Calculations on rhombohedral Bi [R-3m] with vdW-DF yield a softest optical mode frequency at q = 0 (negative if unstable) of 90.07 1/cm.
With DFT (PBE), we obtain for GaAl2N3 [Immm] a softest optical mode frequency at q = 0 (negative if unstable) of 182.6 1/cm.